Q: What does r2SCAN meta-GGA give for the (0 1 0) surface of O19 Sr8 V6 (space group #12)?
A: The work function is 1.80 eV.

Task: estimate the r2SCAN meta-GGA result for the (10-12) surface of Eu1 Ge1 Zn1 (space group #194) (remark: on (10−12), N next to Eu and Zn, H to Ge).
Answer: energy of NH3's fragments side by side in r2SCAN -1.41 eV

Q: What does r2SCAN meta-GGA give for Pt7 Sb1 (space group #225)?
A: The bulk modulus is 239 GPa.

Q: What does r2SCAN meta-GGA give for Au2 Mn1 (space group #139)?
A: The shear modulus is 33 GPa and the Young's modulus is 92 GPa.

Task: estimate the r²SCAN+rVV10 result for Ca2AlNbO6 (space group P21/c).
Answer: density 4.48 g/cm³, energy above competing phases -34 meV/atom and cohesive energy 6.55 eV/atom

Q: What does HSE06+D3 give for HfSe2I2 (space group C2/m)?
A: The calculated least direct gap is 1.96 eV, the calculated band gap with spin-orbit coupling is 1.70 eV, the density is 6.52 g/cm³ and the energy above competing phases is 13 meV/atom.

Task: estimate the r2SCAN meta-GGA result for Ba2 F20 Ni1 Zr3 (space group #1).
Answer: volume 15.4 Å³ per atom

Task: estimate the r2SCAN meta-GGA result for the (1 1 1) surface of B2 LuZn.
Answer: surface energy 1.49 J/m²

Task: estimate the r2SCAN meta-GGA result for the (2 2 1) surface of Nd2 Sc1 Si2 (space group #127).
Answer: work function 3.20 eV

Q: What does r²SCAN+U+rVV10 give for 1T-chromium diselenide?
A: The shear modulus is 20 GPa and the Young's modulus is 52 GPa.

Task: estimate the the study of adsorption in HSE06+D4 (starting from r²SCAN+rVV10's structures) result for the (11-20) surface of cesium hexabromouranate(V) (space group #148).
Answer: adsorption energy of CO by HSE06+D4 -0.18 eV

Task: estimate the r2SCAN meta-GGA result for CrB-type NbB (space group Cmcm).
Answer: density 7.54 g/cm³, energy above competing phases -49 meV/atom, cohesive energy 7.14 eV/atom and states at Fermi level 0.23 per eV per atom
In the lab, NbB (Cmcm) shows a density of 7.5 g/cm³ (theoretical (X-ray) density).

Q: What does r2SCAN meta-GGA give for Ca1 Ge2 Pt2 (space group #129)?
A: The density is 10.18 g/cm³, the energy above competing phases is 15 meV/atom, the cohesive energy is 5.07 eV/atom and the states at Fermi level is 0.41 per eV per atom.

Q: What does r²SCAN+U give for Ca at an interstitial site (Ca_i) in Ba5 Co4 Mn1 O14 (space group #4)?
A: The binding energy of one added Ca atom is 3.62 eV, the voltage for one added Ca atom is 1.81 V, the volume that one added Ca atom takes up is 17.5 Å³ and the change of the cell's net moment with one Ca atom added is -2 μB.

Task: estimate the r2SCAN meta-GGA result for the (10-11) surface of Ge1 Mn1 Ti1 (space group #189).
Answer: surface energy 1.91 J/m²

Q: What does r²SCAN+rVV10 give for O1 Zr2 (space group #162)?
A: The formation energy is -2.04 eV per atom.